TM predicts that CoNiPt2 (No. 187) has a total magnetic moment per atom of 0.84 Bohr magnetons per atom.
HSE06 predicts that bixbyite-type Fe2O3 has a total magnetic moment per atom of 2.00 Bohr magnetons per atom. In experiments on Fe2O3 (γ, defect spinel, Fd-3m), the saturation moment per atom is 0.5 μB.
PBEsol gives LaCr7O12 (No. 204) a total magnetic moment per atom of 1.05 Bohr magnetons per atom.
WC+SOC gives PuSi2 (P6/mmm) (remark: not the ground state) a total magnetic moment per atom of 1.57 Bohr magnetons per atom.
PBEsol gives SmSc2O4Cl (No. 123) a total magnetic moment per atom of 0.62 Bohr magnetons per atom.
PBEsol predicts that Fe2Si (No. 189) (under 6 GPa) has a total magnetic moment per atom of 1.10 Bohr magnetons per atom.
r²SCAN gives TaTiMn4B2 (No. 38) (+2.4% strain along [100], no Poisson relaxation) (remark: doubtful) a total magnetic moment per atom of 1.14 Bohr magnetons per atom.
HSE06 predicts that LaCrCl2F4 (I4/mmm) (spins ferromagnetic) has a total magnetic moment per atom of 0.38 Bohr magnetons per atom.
MGGAC predicts that V2Fe3Pt3 (No. 47) (remark: doubtful) has a total magnetic moment per atom of 0.46 Bohr magnetons per atom.
r²SCAN predicts that NbCu3 (No. 221) (remark: doubtful) has a total magnetic moment per atom of 0.58 Bohr magnetons per atom.
HSE06 predicts that MnFe2CoNi (No. 42) (+2% strain along [010], no Poisson relaxation) has a total magnetic moment per atom of 2.37 Bohr magnetons per atom.
v2-sregTM gives PdNi2In (No. 123) a total magnetic moment per atom of 0.19 Bohr magnetons per atom.